La₃Ge₅ in R32
functional: DFT-r2SCAN
average formation energy E_f for a vacancy set: 1.25 eV

Zr₃Co₄Ge₄ in Immm
functional: DFT-r2SCAN
average formation energy E_f for a vacancy set: 1.91 eV

Sc₂OsSi₂ in C2/m
functional: DFT-r2SCAN
average formation energy E_f for a vacancy set: 2.37 eV

ScNiAl in Imma
functional: DFT-r2SCAN
average formation energy E_f for a vacancy set: 1.92 eV

Zr₄Mn₅Ni₃ in Amm2
functional: DFT-r2SCAN
average formation energy E_f for a vacancy set: 2.03 eV

TaMnAl in Cmcm
functional: DFT-r2SCAN
average formation energy E_f for a vacancy set: 2.58 eV

Pd2Ag5Au5 in C2/m
functional: DFT-r2SCAN
average formation energy E_f for a vacancy set: 0.79 eV

TcGe in P2₁3
functional: DFT-r2SCAN
average formation energy E_f for a vacancy set: 1.12 eV

Nb₄CoGa in Cmmm
functional: DFT-r2SCAN
average formation energy E_f for a vacancy set: 2.26 eV

Ca₅Sb₃ in P6₃/mcm
functional: DFT-r2SCAN
average formation energy E_f for a vacancy set: 1.12 eV

Sc₂CuAl₃ in R3̄m
functional: DFT-r2SCAN
average formation energy E_f for a vacancy set: 1.74 eV

Mg₂IrSi in P6₃/mmc
functional: DFT-r2SCAN
average formation energy E_f for a vacancy set: 1.84 eV

BaMg₄Si₂ in P4₂/mnm
functional: DFT-r2SCAN
average formation energy E_f for a vacancy set: 1.21 eV

ZrCuSi in Pnma
functional: DFT-r2SCAN
average formation energy E_f for a vacancy set: 2.13 eV

Ti2FeAl3 in P63/mmc
functional: DFT-r2SCAN
average formation energy E_f for a vacancy set: 2.03 eV

Zr₂VSi₂ in P4/mbm
functional: DFT-r2SCAN
average formation energy E_f for a vacancy set: 2.56 eV

RuSi₂ in C2/m
functional: DFT-r2SCAN
average formation energy E_f for a vacancy set: 1.64 eV

Sc₂ZrGe₃ in Cmcm
functional: DFT-r2SCAN
average formation energy E_f for a vacancy set: 1.90 eV

Sc₃Ir₂Si₃ in Cmcm
functional: DFT-r2SCAN
average formation energy E_f for a vacancy set: 1.93 eV

Mg2Ni3Cu in R-3m
functional: DFT-r2SCAN
average formation energy E_f for a vacancy set: 1.44 eV

ErAgSn in P6₃mc
functional: DFT-r2SCAN
average formation energy E_f for a vacancy set: 1.75 eV

B2 YZn in Pm3̄m
functional: DFT-r2SCAN
average formation energy E_f for a vacancy set: 1.50 eV

ZrMnSi in P4/nmm
functional: DFT-r2SCAN
average formation energy E_f for a vacancy set: 2.54 eV

ScGe₂ in Cmcm
functional: DFT-r2SCAN
average formation energy E_f for a vacancy set: 1.43 eV

Zr₅TaNi₆ in Amm2
functional: DFT-r2SCAN
average formation energy E_f for a vacancy set: 2.09 eV

Y2Ta3Ge4 in Pnma
functional: DFT-r2SCAN
average formation energy E_f for a vacancy set: 2.42 eV

Ru₃Si in P4/mmm
functional: DFT-r2SCAN
average formation energy E_f for a vacancy set: 1.74 eV

ThSi in Pnma
functional: DFT-r2SCAN
average formation energy E_f for a vacancy set: 2.05 eV

Hf3Ge in I-4
functional: DFT-PBEsol
average formation energy E_f for a vacancy set: 2.72 eV

V3Mn4Al in Im-3m
functional: DFT-r2SCAN
average formation energy E_f for a vacancy set: 2.46 eV

D022 TaAl3 in I4/mmm
functional: DFT-r2SCAN
average formation energy E_f for a vacancy set: 1.68 eV

YAlSi in I41md
functional: DFT-r2SCAN
average formation energy E_f for a vacancy set: 0.91 eV